a-SiO2 with OH coverage of 4.1 nm⁻², surface O atom (bonded to H and Si, and to Hf of the adsorbate; donating an H bond to O; 0.5 Å below the adsorbate-free surface's top heavy atom) beside intact adsorbed HfF4, coverage 0.69 per nm² by HSE06 ΔSCF on r2SCAN+rVV10 geometries (remark: its lab check passed, but had no case like this; one small patch, and a learned potential made the glass; the surface is metastable, as it has a lower form) => oxygen 1s ionisation energy referred to the adsorbate-free surface's vacuum level after calibration against a single measured line 538.72 eV, O 1s relative binding energy (substrate line set to zero) 0.55 eV
Ti + Pb system (two neutral atoms in free space), lowest electronic state found, relative to the separate atoms by scalar-relativistic PBE0 (remark: not checked against measurements; lacks spin-orbit coupling, which matters here) => interatomic potential at 1 Å 190.5 eV, interatomic potential at 1.1 Å 127.1 eV, interatomic potential at 1.2 Å 85.74 eV, interatomic potential at 1.3 Å 57.98 eV, interatomic potential at 1.4 Å 39.26 eV, interatomic potential at 1.5 Å 26.12 eV
gaseous MePO3H2, name: methylphosphonic acid by binary-encounter-Bethe (BEB) theory on Hartree-Fock orbitals with an ωB97M-V threshold (remark: not checked against measurements) => kiz (Maxwellian, Te = 2 eV) 7.8e-17 m³/s, kiz (Maxwellian, Te = 3 eV) 8.8e-16 m³/s, kiz (Maxwellian, Te = 5 eV) 7.7e-15 m³/s, kiz (Maxwellian, Te = 10 eV) 5.1e-14 m³/s
electron-impact ion-pair formation from gas-phase HfF3(NH2) giving HfF2(NH2)⁺ and F⁻ by r2SCAN-D4//ωB97X-D3(BJ) (remark: not checked against measurements) => minimum energy thermochemically required for the reaction at 0 K 10.79 eV
amorphous HfO2 with 6.7 OH per nm², F atom (bonded to Si) of intact adsorbed SiF4, coverage 0.84 per nm² by r2SCAN ΔSCF on r2SCAN+rVV10 geometries (remark: its lab check passed, but had no case like this; one small patch, and a learned potential made the glass) => fluorine 1s ionisation energy referred to the adsorbate-free surface's vacuum level after calibration against a single measured line 689.84 eV
In + Pt system (two neutral atoms in free space), lowest electronic state found, relative to the separate atoms by scalar-relativistic r2SCAN (remark: not checked against measurements) => interatomic potential at 0.4 Å 8377.5 eV, interatomic potential at 0.45 Å 5823.9 eV, interatomic potential at 0.5 Å 4181.0 eV, interatomic potential at 0.6 Å 2311.2 eV, interatomic potential at 0.7 Å 1328.2 eV, interatomic potential at 0.8 Å 782.3 eV
gaseous H2NCH2CH2NH2, name: ethylenediamine by ωB97M-V//ωB97X-D3(BJ) => weight of N-centered 2p orbitals in the vertical-ionization hole orbital 77 %, weight of H-centered 1s orbitals in the vertical-ionization hole orbital 11 %, weight of N-centered 2s orbitals in the vertical-ionization hole orbital 5 %, weight of C-centered 2p orbitals in the vertical-ionization hole orbital 5 %, RMS radius of the orbital vacated by vertical ionization 1.7 angstrom
amorphous oxide of Ga and Zn in the atomic ratio 1:2, O atom (bonded to 1 Ga and 2 Zn; 3.09 Å from the defect) at an O vacancy (charge 0; the missing O was bonded to 1 Ga and 2 Zn; nearest metals Zn at 1.4 Å, Ga at 1.5 Å, Zn at 2.2 Å, Ga at 3.2 Å and Ga at 3.5 Å) by HSE06 on r2SCAN geometries (remark: such values missed their lab check; a learned potential made the glass) => ¹⁷O C_Q -3.16 MHz